Relaxed structures from a DFT study of Cu on Y's site in Y2O3 (Ia-3)

They can include metastable forms and reference structures, such as a clean host or a free molecule. Learned potentials proposed many of the starting structures, and made any amorphous part.

A periodic cell (CuO96Y63, net moment 2 μB), relaxed in HSE06:
160
Lattice="0 -10.6089 -10.6089 -10.6089 10.6089 0 10.6089 0 -10.6089" pbc="T T T"
O 6.789 -6.694 -20.158
O 9.554 -9.129 -19.827
O 1.394 -1.05 -19.76
Y 7.603 -5.309 -18.554
Y -2.295 -0.012 -18.574
Y 5.299 -2.655 -18.219
Y -0.011 2.652 -18.216
O 9.215 -6.354 -17.387
O 3.925 -4.27 -17.399
O 1.379 1.045 -17.408
O 6.341 -6.803 -17.283
O 1.048 -3.825 -17.3
O -1.033 -1.495 -17.3
O 3.81 -1.383 -16.967
O 6.784 -3.934 -16.947
O -1.501 1.372 -16.942
Y 7.935 -7.626 -15.898
Y 0.021 -5.319 -15.909
Y 5.303 -5.321 -15.901
Y 10.601 -5.3 -15.906
Y 2.654 -3.006 -15.917
Y -2.641 -2.312 -15.922
Y 0.003 -0.002 -15.917
Y 2.651 2.306 -15.915
O 3.812 -6.732 -14.866
O -1.48 -3.941 -14.868
O 9.12 -3.918 -14.866
O 1.493 -1.384 -14.87
O -3.889 1.361 -14.863
O 4.262 -3.83 -14.531
O -4.245 -1.512 -14.533
O 6.342 -1.494 -14.536
O 1.044 1.49 -14.535
O -1.056 3.813 -14.531
O 3.738 -9.724 -14.406
O 6.663 -6.382 -14.394
O 1.389 -4.262 -14.429
O -1.378 -1.049 -14.426
O 3.923 1.044 -14.425
Y 5.242 -8.01 -13.592
Y 0.004 -2.657 -13.611
Y -2.298 -5.301 -13.251
Y 3.003 -5.307 -13.251
Y -3.003 -0.007 -13.263
Y 2.303 0 -13.265
Y 7.602 0.003 -13.262
Y -2.307 5.307 -13.263
Y -5.288 -2.66 -12.915
Y 5.305 -2.656 -12.912
Y 0.002 2.656 -12.916
Y -0.02 -7.918 -12.765
O 1.379 -6.272 -12.064
O -3.912 -4.268 -12.093
O 6.693 -4.256 -12.1
O -6.642 -1.034 -12.122
O 3.921 -1.047 -12.104
O -1.383 1.049 -12.108
O 1.387 4.261 -12.109
O 4.259 -6.794 -11.988
O -1.047 -3.803 -11.981
O 1.043 -1.49 -11.992
O -4.258 1.492 -11.994
O 6.335 1.487 -11.989
O 4.263 3.816 -11.992
O -1.017 6.83 -11.994
O 3.819 -3.924 -11.652
O -3.806 -1.377 -11.652
O 6.79 -1.382 -11.656
O 1.49 1.381 -11.655
O -1.484 3.937 -11.655
O -1.506 -6.667 -11.614
O 1.338 -9.062 -11.478
Y 0.051 -10.591 -10.666
Y 2.638 -7.592 -10.588
Y 0.002 -5.274 -10.576
Y -2.656 -2.995 -10.601
Y -7.931 -2.283 -10.636
Y 2.652 -2.305 -10.614
Y -5.318 0.022 -10.624
Y -0.002 0.002 -10.616
Y 5.301 -0.005 -10.615
Y -2.65 2.311 -10.616
Y 7.945 2.285 -10.587
Y 2.655 3 -10.613
Y -5.298 5.302 -10.607
Y 0.012 5.315 -10.619
Y 5.308 5.298 -10.606
Y -2.643 7.615 -10.609
O -1.489 -1.375 -9.562
O -6.784 1.395 -9.554
O 3.812 1.378 -9.56
O -3.808 3.925 -9.565
O 1.505 6.693 -9.582
O -1.478 9.22 -9.572
O 1.492 -3.906 -9.547
O 1.033 -6.755 -9.191
O -4.263 -3.821 -9.224
O -6.335 -1.48 -9.238
O 4.261 -1.498 -9.237
O -1.043 1.492 -9.235
O 1.047 3.817 -9.234
O -4.247 6.79 -9.23
O -1.388 -4.243 -9.096
O 1.38 -1.036 -9.123
O 6.678 1.032 -9.117
O -3.92 1.052 -9.127
O -6.671 4.282 -9.094
O 3.926 4.253 -9.119
O -1.368 6.343 -9.125
Y 0.003 -2.646 -8.303
Y 5.308 2.644 -8.303
Y -5.301 2.658 -8.301
Y 0.012 7.963 -8.322
Y -7.61 0.006 -7.97
Y -2.317 0.004 -7.97
Y 3.004 -0.015 -7.969
Y -2.985 5.299 -7.958
Y 2.306 5.307 -7.966
Y 2.305 -5.299 -7.939
Y 0.008 2.646 -7.613
Y -5.295 7.946 -7.616
O -3.926 -1.05 -6.797
O 1.387 1.03 -6.789
O -1.365 4.25 -6.788
O -6.678 6.35 -6.779
O -3.927 9.552 -6.787
O 1.044 -3.8 -6.672
O -1.053 -1.496 -6.685
O -6.349 1.491 -6.684
O 4.277 1.471 -6.673
O -4.242 3.809 -6.679
O 3.814 -1.401 -6.378
O -1.484 1.37 -6.358
O 1.51 3.904 -6.355
O -3.803 6.676 -6.354
O -9.125 3.929 -6.331
Y -2.668 -2.314 -5.298
Y -0.021 -0.055 -5.345
Y -5.311 0 -5.309
Y 2.696 2.277 -5.339
Y -2.639 2.991 -5.299
Y -5.292 5.302 -5.305
Y -7.945 7.615 -5.304
Y -5.344 10.551 -5.281
O 1.516 -1.302 -4.294
O -3.817 1.378 -4.265
O -6.786 3.926 -4.261
O 0.851 1.718 -4.029
O -1.01 3.784 -3.912
O -6.338 6.794 -3.926
O -1.382 -1.041 -3.826
O -3.905 4.256 -3.81
O -9.222 6.38 -3.812
Y 0.029 -2.612 -3.002
Y -5.303 2.652 -3.003
Cu -8.031 10.112 -2.774
Y -7.601 5.311 -2.655
O -1.416 1.04 -1.479
O -9.41 9.169 -1.493
O -6.777 6.684 -1.049

A periodic cell (CuO96Y63, charge +1, net moment 1 μB), relaxed in HSE06:
160
Lattice="0 -10.6089 -10.6089 -10.6089 10.6089 0 10.6089 0 -10.6089" pbc="T T T"
O 6.808 -6.69 -20.175
O 9.671 -9.169 -19.91
O 1.16 -0.932 -19.846
Y 7.606 -5.298 -18.567
Y -2.221 0.015 -18.586
Y 5.273 -2.648 -18.225
Y 0.026 2.654 -18.24
O 9.234 -6.354 -17.417
O 3.922 -4.256 -17.392
O 1.377 1.044 -17.39
O 6.354 -6.791 -17.293
O 1.054 -3.82 -17.285
O -1.041 -1.498 -17.332
O 6.778 -3.915 -16.967
O 3.789 -1.366 -16.962
O -1.487 1.379 -17.006
Y 5.312 -10.606 -15.92
Y 7.959 -7.61 -15.923
Y 0.004 -5.321 -15.896
Y 5.308 -5.305 -15.91
Y 2.656 -3.004 -15.897
Y -2.655 -2.305 -15.923
Y 0.002 -0.004 -15.903
Y 5.305 -0.004 -15.903
Y 2.651 2.31 -15.897
O 3.818 -6.685 -14.863
O -1.489 -3.93 -14.873
O 9.114 -3.919 -14.871
O 1.483 -1.382 -14.869
O -3.805 1.378 -14.869
O 4.266 -3.815 -14.519
O -4.263 -1.496 -14.539
O 6.356 -1.487 -14.511
O 1.041 1.482 -14.531
O -1.039 3.809 -14.538
O 3.916 -9.567 -14.413
O 6.69 -6.352 -14.424
O 1.382 -4.265 -14.41
O -1.385 -1.046 -14.437
O 3.929 1.047 -14.42
Y 5.302 -7.963 -13.608
Y -0.004 -2.657 -13.608
Y -2.312 -5.31 -13.264
Y 3.001 -5.319 -13.252
Y -3.01 -0.008 -13.26
Y 2.308 -0.004 -13.256
Y -2.291 5.286 -13.275
Y 7.632 -0.029 -13.247
Y -0.013 -7.973 -12.877
Y -5.322 -2.652 -12.917
Y 5.303 -2.658 -12.904
Y -0.001 2.643 -12.909
O 1.381 -6.394 -12.096
O -3.938 -4.26 -12.104
O 6.714 -4.254 -12.084
O -6.729 -1.046 -12.103
O 3.943 -1.042 -12.097
O -1.386 1.037 -12.1
O 1.38 4.256 -12.092
O 4.25 -6.811 -11.976
O -1.052 -3.823 -11.992
O 1.05 -1.492 -11.991
O -4.277 1.473 -11.985
O 6.408 1.482 -11.989
O 4.264 3.812 -11.986
O -1.029 6.769 -11.999
O -1.492 -6.71 -11.659
O 1.493 1.378 -11.651
O 3.824 -3.93 -11.649
O -3.846 -1.384 -11.646
O 6.829 -1.388 -11.616
O -1.486 3.917 -11.646
O 1.364 -9.292 -11.531
Y -8.025 -2.28 -10.666
Y -2.631 7.58 -10.665
Y 2.63 -7.619 -10.576
Y -0.005 -5.299 -10.609
Y -2.661 -3 -10.613
Y 2.656 -2.301 -10.606
Y -5.33 -0.004 -10.613
Y 0 -0.003 -10.608
Y 5.318 0 -10.6
Y -2.658 2.292 -10.61
Y 7.996 2.275 -10.588
Y 2.662 2.995 -10.607
Y -5.307 5.297 -10.602
Y 0.011 5.285 -10.614
Y 5.3 5.306 -10.609
O -1.187 9.346 -9.721
O 1.486 -3.92 -9.573
O -1.493 -1.381 -9.57
O -6.804 1.382 -9.555
O 3.841 1.38 -9.567
O -3.814 3.921 -9.562
O 1.49 6.707 -9.55
O 1.047 -6.769 -9.222
O -4.279 -3.798 -9.234
O -6.496 -1.488 -9.226
O 4.267 -1.484 -9.23
O -1.05 1.489 -9.229
O 1.051 3.82 -9.226
O -4.236 6.807 -9.243
O -1.386 -4.259 -9.127
O 1.384 -1.041 -9.119
O -3.94 1.03 -9.125
O 6.738 1.033 -9.113
O -6.69 4.254 -9.12
O 3.933 4.255 -9.113
O -1.386 6.399 -9.12
Y -0.002 -2.649 -8.31
Y -5.299 2.653 -8.307
Y 5.324 2.65 -8.305
Y 0.013 7.9 -8.289
Y 2.306 -5.289 -7.953
Y -2.31 -0.002 -7.961
Y 3.007 0.003 -7.955
Y -3.004 5.306 -7.953
Y -7.63 0.053 -7.938
Y 2.319 5.294 -7.947
Y 0.001 2.65 -7.608
Y -5.295 7.964 -7.613
O -3.944 -1.046 -6.799
O 1.384 1.043 -6.786
O -1.376 4.267 -6.798
O -6.681 6.357 -6.796
O -3.892 9.572 -6.821
O 1.046 -3.808 -6.684
O -1.05 -1.487 -6.69
O -6.368 1.475 -6.697
O 4.266 1.494 -6.685
O -4.262 3.811 -6.688
O -1.488 1.381 -6.353
O -9.115 3.922 -6.352
O -3.815 6.684 -6.354
O 3.823 -1.376 -6.35
O 1.495 3.92 -6.346
Y 0.002 -5.299 -5.309
Y -2.66 -2.305 -5.316
Y -0.003 0.003 -5.312
Y 2.658 2.3 -5.296
Y -2.652 2.996 -5.305
Y -5.307 5.305 -5.305
Y -7.956 7.617 -5.299
O -6.79 3.919 -4.256
O 1.487 -1.375 -4.233
O -3.799 1.368 -4.249
O 1.04 1.497 -3.896
O -1.049 3.797 -3.913
O -6.355 6.789 -3.925
O -1.388 -1.041 -3.834
O -3.925 4.254 -3.819
O -9.236 6.362 -3.805
Y -0.025 -2.631 -2.996
Y -5.289 2.648 -2.992
Y -7.614 5.301 -2.657
Y 2.252 0.016 -2.634
O -1.293 0.927 -1.387
O -9.674 9.236 -1.355
O -6.832 6.701 -1.046
Cu 0.006 0.091 -0.101

A periodic cell (CuO96Y63, net moment 2 μB), relaxed in HSE06:
160
Lattice="0 -10.6089 -10.6089 -10.6089 10.6089 0 10.6089 0 -10.6089" pbc="T T T"
O 6.809 -6.694 -20.191
O 9.577 -9.13 -19.848
O 1.384 -1.053 -19.736
Y 7.61 -5.308 -18.575
Y -2.306 -0.007 -18.579
Y 5.312 -2.648 -18.222
Y -0.007 2.654 -18.22
O 9.229 -6.34 -17.399
O 3.938 -4.251 -17.397
O 1.377 1.049 -17.407
O 6.352 -6.785 -17.3
O 1.061 -3.81 -17.289
O -1.046 -1.492 -17.293
O 6.814 -3.905 -16.965
O 3.819 -1.371 -16.967
O -1.495 1.382 -16.967
Y 7.958 -7.604 -15.917
Y 0.012 -5.303 -15.915
Y 5.325 -5.291 -15.91
Y 2.665 -2.992 -15.908
Y -2.654 -2.307 -15.916
Y -0.007 -0.001 -15.919
Y 2.636 2.312 -15.908
O 3.824 -6.669 -14.868
O -1.483 -3.927 -14.871
O 9.115 -3.878 -14.867
O 1.486 -1.379 -14.875
O -3.812 1.383 -14.871
O 6.156 -1.717 -14.638
O 4.293 -3.786 -14.521
O -4.261 -1.491 -14.535
O 1.037 1.493 -14.536
O -1.043 3.829 -14.531
O 3.925 -9.562 -14.427
O 6.693 -6.348 -14.43
O 1.399 -4.258 -14.42
O -1.382 -1.045 -14.426
O 3.922 1.04 -14.436
Y 5.307 -7.954 -13.612
Y 0.001 -2.653 -13.613
Y -2.298 -5.312 -13.264
Y 3.006 -5.309 -13.251
Y -3.003 -0.001 -13.266
Y 2.296 -0.004 -13.262
Y -2.302 5.306 -13.252
Y 0.016 -7.95 -12.916
Y -5.304 -2.657 -12.917
Y 0 2.655 -12.912
Y 5.283 -2.692 -12.767
O 1.392 -6.342 -12.093
O -3.918 -4.262 -12.11
O 6.683 -4.339 -12.064
O -6.688 -1.05 -12.109
O 3.888 -1.042 -12.088
O -1.384 1.046 -12.105
O 6.503 1.439 -12.103
O 1.388 4.255 -12.1
O 4.256 -6.807 -11.982
O -1.043 -3.817 -11.992
O 1.03 -1.488 -11.99
O -4.262 1.489 -11.993
O 4.287 3.777 -11.994
O -1.046 6.792 -11.989
O 1.498 -9.233 -11.653
O -1.474 -6.685 -11.659
O -3.815 -1.382 -11.656
O 1.484 1.381 -11.656
O -1.486 3.922 -11.652
O 3.797 -3.943 -11.614
O 6.642 -1.548 -11.48
Y 5.355 -0.019 -10.667
Y 2.647 -7.615 -10.601
Y 0.003 -5.3 -10.607
Y -2.65 -3.001 -10.614
Y -7.956 -2.312 -10.616
Y 2.639 -2.286 -10.588
Y -5.308 -0.003 -10.616
Y -0.005 0.004 -10.615
Y 10.595 -0.023 -10.624
Y -2.653 2.304 -10.615
Y 7.981 2.282 -10.637
Y 2.661 2.993 -10.609
Y -5.303 5.273 -10.577
Y 0.006 5.306 -10.608
Y -2.667 7.591 -10.589
O -1.493 -1.379 -9.56
O -6.794 1.374 -9.562
O 3.826 1.388 -9.573
O 1.496 6.683 -9.566
O -1.48 9.213 -9.554
O 1.484 -3.916 -9.55
O -3.813 3.905 -9.547
O 1.04 -6.79 -9.224
O -4.258 -3.818 -9.235
O -6.348 -1.493 -9.235
O 4.249 -1.482 -9.219
O 6.698 1.049 -9.151
O -1.045 1.497 -9.238
O 1.056 3.818 -9.231
O -4.272 6.754 -9.192
O -1.379 -4.254 -9.12
O 1.373 -1.033 -9.118
O -3.926 1.035 -9.124
O -6.693 4.242 -9.097
O 3.936 4.265 -9.125
O -1.368 6.326 -9.095
Y 0.002 -2.645 -8.303
Y -5.302 2.645 -8.304
Y 5.316 2.645 -8.323
Y 0.003 7.95 -8.302
Y -7.623 -0.005 -7.971
Y -2.301 0.013 -7.969
Y 3.009 0.011 -7.966
Y 2.319 5.309 -7.959
Y 2.298 -5.301 -7.945
Y -3 5.297 -7.94
Y 0.009 2.662 -7.617
Y -5.316 7.955 -7.608
O -3.919 -1.032 -6.79
O 1.377 1.056 -6.788
O -1.375 4.258 -6.779
O -6.699 6.352 -6.779
O -3.926 9.562 -6.8
O 1.036 -3.807 -6.675
O -1.028 -1.472 -6.674
O -6.358 1.495 -6.686
O 4.271 1.493 -6.691
O -4.261 3.799 -6.672
O -1.491 1.4 -6.379
O 1.501 3.931 -6.354
O 3.803 -1.373 -6.333
O -9.13 3.932 -6.338
O -3.821 6.678 -6.332
Y -0.002 -5.289 -5.292
Y -2.609 -2.278 -5.338
Y 5.306 0.001 -5.308
Y -5.326 0.054 -5.345
Y -0.041 0.056 -5.281
Y 2.662 2.31 -5.314
Y -2.641 2.993 -5.305
Y -5.313 5.299 -5.298
Y -7.979 7.625 -5.289
O 1.415 -1.362 -4.254
O -3.789 1.301 -4.294
O -6.794 3.917 -4.257
O 1.059 1.511 -3.925
O -1.034 3.813 -3.926
O -6.361 6.794 -3.922
O -1.567 -0.885 -3.797
O -3.918 4.228 -3.813
O -9.251 6.38 -3.785
Y -0.063 -2.6 -2.983
Y -5.276 2.611 -3.003
Cu -2.728 0.496 -2.775
Y 2.301 0.005 -2.655
Y -7.613 5.301 -2.655
O -1.339 1.032 -1.514
O -9.563 9.116 -1.386
O -6.789 6.671 -1.047
Y -5.293 5.293 -0.01

A periodic cell (CuO96Y63, charge -1, net moment 1 μB), relaxed in HSE06:
160
Lattice="0 -10.6089 -10.6089 -10.6089 10.6089 0 10.6089 0 -10.6089" pbc="T T T"
O 6.775 -6.687 -20.165
O 1.346 -0.945 -19.848
O 9.439 -8.965 -19.715
Y 7.6 -5.316 -18.563
Y -2.261 0.04 -18.609
Y 5.292 -2.647 -18.22
Y -0.011 2.654 -18.206
O 9.22 -6.337 -17.385
O 3.917 -4.26 -17.401
O 1.387 1.045 -17.391
O 6.341 -6.8 -17.288
O 1.038 -3.79 -17.304
O -1.028 -1.469 -17.323
O 6.779 -3.927 -16.959
O 3.798 -1.375 -16.966
O -1.48 1.38 -16.9
Y 7.955 -7.609 -15.904
Y 5.295 -5.309 -15.91
Y 2.645 -2.999 -15.916
Y -2.639 -2.289 -15.937
Y 0.005 0.006 -15.914
Y 2.66 2.307 -15.916
O 3.804 -6.694 -14.862
O -1.49 -3.926 -14.872
O 9.1 -3.939 -14.885
O 1.493 -1.385 -14.856
O -3.824 1.38 -14.862
O 4.249 -3.827 -14.529
O -4.248 -1.491 -14.541
O 6.345 -1.495 -14.529
O 1.053 1.496 -14.526
O -1.046 3.815 -14.524
O 3.911 -9.574 -14.417
O 6.672 -6.353 -14.415
O 1.376 -4.267 -14.418
O -1.376 -1.049 -14.427
O 3.929 1.043 -14.422
Y 5.291 -7.971 -13.603
Y -0.002 -2.658 -13.61
Y -2.287 -5.327 -13.262
Y 2.987 -5.327 -13.25
Y -2.997 -0.001 -13.266
Y 2.301 0.002 -13.261
Y -2.311 5.308 -13.26
Y 7.637 -0.014 -13.222
Y -5.294 -2.651 -12.914
Y 5.295 -2.656 -12.914
Y 0.004 2.661 -12.91
Y -0.019 -8.048 -12.841
O 1.375 -6.404 -12.089
O -3.911 -4.269 -12.1
O 6.681 -4.252 -12.1
O 3.907 -1.052 -12.101
O -6.643 -1.024 -12.104
O -1.376 1.047 -12.102
O 1.382 4.274 -12.098
O 4.248 -6.813 -11.979
O -1.031 -3.835 -11.989
O 1.035 -1.489 -11.987
O -4.248 1.49 -11.987
O 6.35 1.475 -11.997
O 4.26 3.811 -11.99
O -1.06 6.79 -12.004
O -1.495 -6.711 -11.651
O 3.804 -3.934 -11.651
O -3.793 -1.386 -11.656
O 6.764 -1.383 -11.655
O 1.422 -9.324 -11.57
O 1.489 1.386 -11.649
O -1.483 3.93 -11.646
Y 2.624 -7.66 -10.594
Y -0.001 -5.334 -10.603
Y 5.304 -5.305 -10.61
Y -2.646 -3.015 -10.613
Y -7.977 -2.274 -10.646
Y 2.645 -2.308 -10.609
Y -5.292 -0.007 -10.605
Y 0 0 -10.61
Y 5.291 0.007 -10.614
Y -2.645 2.307 -10.61
Y 7.977 2.274 -10.573
Y 2.646 3.015 -10.606
Y 0.001 5.334 -10.616
Y -2.625 7.66 -10.625
O 1.483 -3.93 -9.573
O -1.489 -1.386 -9.57
O -6.764 1.382 -9.564
O 3.793 1.386 -9.563
O -3.804 3.934 -9.568
O 1.495 6.71 -9.568
O -1.422 9.323 -9.649
O 1.06 -6.791 -9.215
O -4.26 -3.811 -9.229
O -6.35 -1.476 -9.222
O 4.248 -1.49 -9.232
O -1.035 1.488 -9.232
O 1.03 3.834 -9.23
O -4.248 6.812 -9.24
O -1.383 -4.274 -9.121
O 1.376 -1.048 -9.117
O 6.643 1.023 -9.115
O -3.907 1.052 -9.118
O -6.681 4.252 -9.119
O 3.911 4.268 -9.119
O -1.375 6.404 -9.13
Y 0.019 8.048 -8.378
Y -0.004 -2.662 -8.309
Y -5.295 2.656 -8.305
Y 5.294 2.651 -8.305
Y 2.311 -5.309 -7.959
Y -7.637 0.013 -7.997
Y -2.301 -0.003 -7.959
Y 2.997 0.001 -7.953
Y -2.987 5.327 -7.969
Y 2.287 5.326 -7.957
Y 0.002 2.657 -7.609
Y -5.291 7.97 -7.616
O -3.929 -1.044 -6.797
O 1.376 1.048 -6.792
O -1.376 4.267 -6.801
O -6.673 6.352 -6.804
O -3.911 9.574 -6.802
O 1.046 -3.815 -6.695
O -1.053 -1.496 -6.693
O -6.345 1.495 -6.69
O 4.248 1.49 -6.678
O -4.249 3.826 -6.69
O 3.824 -1.381 -6.357
O -1.493 1.384 -6.363
O -3.804 6.693 -6.357
O -9.1 3.939 -6.334
O 1.49 3.926 -6.347
Y 0 -5.305 -5.305
Y -2.66 -2.307 -5.303
Y -5.305 0 -5.305
Y -0.005 -0.007 -5.305
Y 5.304 0 -5.305
Y 2.639 2.288 -5.282
Y -2.645 2.999 -5.303
Y -5.295 5.309 -5.309
Y 0 5.304 -5.305
Y -7.955 7.608 -5.315
O 1.48 -1.381 -4.319
O -3.798 1.374 -4.253
O -6.779 3.926 -4.26
O 1.028 1.469 -3.896
O -1.038 3.79 -3.915
O -6.341 6.8 -3.931
O -1.387 -1.045 -3.828
O -3.917 4.259 -3.818
O -9.22 6.337 -3.834
Y 0.011 -2.655 -3.013
Y -5.292 2.647 -2.999
Y -7.6 5.316 -2.656
Y 2.261 -0.04 -2.61
O -9.439 8.965 -1.504
O -1.346 0.945 -1.371
O -6.775 6.686 -1.053
Cu 0 0 -0.001
Y -5.305 5.304 -0.001

A periodic cell (CuO96Y63, charge -1, net moment 1 μB), relaxed in HSE06:
160
Lattice="0 -10.6089 -10.6089 -10.6089 10.6089 0 10.6089 0 -10.6089" pbc="T T T"
O 6.788 -6.695 -20.158
O 9.549 -9.127 -19.831
O 1.393 -1.051 -19.758
Y 7.603 -5.312 -18.556
Y -2.298 -0.009 -18.582
Y 5.303 -2.658 -18.212
Y -0.01 2.65 -18.225
O 9.217 -6.358 -17.392
O 3.924 -4.271 -17.398
O 1.38 1.043 -17.412
O 6.344 -6.807 -17.283
O 1.047 -3.815 -17.301
O -1.032 -1.489 -17.303
O 3.81 -1.383 -16.965
O 6.785 -3.937 -16.944
O -1.498 1.373 -16.948
Y 7.937 -7.627 -15.899
Y 5.294 -5.334 -15.901
Y 10.605 -5.306 -15.91
Y 2.651 -3.009 -15.917
Y -2.644 -2.304 -15.924
Y 0.001 -0.001 -15.921
Y 2.65 2.303 -15.919
O 3.802 -6.739 -14.852
O -1.48 -3.91 -14.871
O 9.124 -3.926 -14.871
O 1.493 -1.381 -14.873
O -3.867 1.361 -14.865
O 4.263 -3.832 -14.535
O -4.241 -1.514 -14.532
O 6.339 -1.494 -14.538
O 1.043 1.491 -14.536
O -1.053 3.808 -14.531
O 3.812 -9.746 -14.375
O 6.666 -6.381 -14.4
O 1.389 -4.256 -14.428
O -1.376 -1.035 -14.429
O 3.92 1.042 -14.428
Y 5.239 -8.023 -13.597
Y 0 -2.655 -13.615
Y -2.299 -5.305 -13.257
Y 3.004 -5.315 -13.254
Y -3.004 -0.008 -13.264
Y 2.302 -0.002 -13.265
Y 7.599 -0.001 -13.261
Y -2.305 5.307 -13.267
Y 0.032 -7.985 -12.899
Y -5.291 -2.659 -12.915
Y 5.304 -2.657 -12.914
Y 0.001 2.653 -12.914
O 1.386 -6.292 -12.093
O -3.924 -4.262 -12.082
O 6.694 -4.258 -12.104
O -6.644 -1.04 -12.111
O 3.921 -1.047 -12.107
O -1.38 1.046 -12.106
O 1.385 4.258 -12.106
O 4.268 -6.798 -11.987
O -1.047 -3.802 -11.985
O 1.045 -1.488 -11.995
O -4.253 1.489 -11.991
O 6.334 1.488 -11.99
O 4.258 3.813 -11.989
O -1.018 6.824 -11.995
O 3.823 -3.925 -11.652
O -3.804 -1.379 -11.651
O 6.785 -1.385 -11.654
O 1.491 1.381 -11.657
O -1.485 3.933 -11.657
O -1.502 -6.676 -11.636
O 1.333 -9.063 -11.455
Y 0.05 -10.584 -10.679
Y 2.63 -7.598 -10.6
Y -0.004 -5.304 -10.606
Y -2.654 -3.001 -10.6
Y -7.935 -2.282 -10.637
Y 2.649 -2.307 -10.611
Y -5.313 0.018 -10.621
Y 0 -0.002 -10.609
Y 5.3 -0.002 -10.61
Y -2.647 2.303 -10.61
Y 7.963 2.297 -10.61
Y 2.652 3 -10.607
Y -5.3 5.297 -10.611
Y 0.01 5.313 -10.617
Y 5.307 5.296 -10.603
Y -2.642 7.613 -10.612
O 1.49 -3.913 -9.558
O -1.485 -1.379 -9.565
O -6.78 1.391 -9.554
O 3.809 1.377 -9.56
O -3.806 3.923 -9.566
O 1.5 6.691 -9.582
O -1.484 9.218 -9.573
O 1.033 -6.758 -9.198
O -4.265 -3.822 -9.219
O -6.335 -1.483 -9.234
O 4.261 -1.499 -9.24
O -1.036 1.491 -9.235
O 1.042 3.815 -9.234
O -4.248 6.79 -9.234
O -1.388 -4.253 -9.103
O 1.382 -1.045 -9.128
O -3.916 1.05 -9.123
O 6.675 1.034 -9.119
O -6.67 4.279 -9.098
O 3.923 4.251 -9.115
O -1.372 6.344 -9.126
Y -0.003 -2.644 -8.295
Y 5.297 2.635 -8.289
Y -5.299 2.656 -8.304
Y 0.011 7.964 -8.324
Y 2.301 -5.299 -7.951
Y -7.608 0.003 -7.973
Y 2.999 -0.006 -7.952
Y -2.989 5.301 -7.958
Y 2.3 5.298 -7.955
Y -2.298 0.002 -7.948
Y 0.008 2.644 -7.598
Y -5.298 7.949 -7.617
O -3.928 -1.05 -6.796
O 1.378 1.022 -6.813
O -1.372 4.261 -6.793
O -6.679 6.346 -6.791
O -3.925 9.551 -6.796
O 1.041 -3.816 -6.679
O -1.053 -1.49 -6.68
O -6.349 1.49 -6.685
O 4.261 1.462 -6.663
O -4.251 3.815 -6.682
O 3.817 -1.407 -6.377
O -1.507 1.388 -6.364
O 1.501 3.918 -6.357
O -3.807 6.679 -6.353
O -9.124 3.922 -6.339
Y -2.645 -2.306 -5.303
Y -5.306 -0.001 -5.31
Y -2.639 3.005 -5.292
Y -5.301 5.302 -5.308
Y 0.007 5.286 -5.292
Y -7.953 7.612 -5.306
Y -5.351 10.566 -5.283
Y 0.014 0.038 -5.246
Y 2.596 2.243 -5.247
O 1.52 -1.354 -4.297
O -3.82 1.381 -4.262
O -6.798 3.922 -4.263
O 0.862 1.673 -4.059
O -1.086 3.867 -3.911
O -6.342 6.792 -3.925
O -1.388 -1.055 -3.806
O -3.939 4.265 -3.805
O -9.223 6.354 -3.815
Y 0.04 -2.612 -3.011
Y -5.307 2.652 -3.003
Cu -8.025 10.138 -2.775
Y -7.603 5.308 -2.654
O -1.412 1.032 -1.5
O -9.413 9.169 -1.49
O -6.785 6.681 -1.048
